Computed values

VCu4Ru4 (space group I4/mmm) was studied in DFT-r2SCAN (remark: doubtful: the cell and its end members may not have kept one structure), where its energy of mixing from VRu8 and VCu8 in the I4/mmm structure equals 74.81 meV/atom.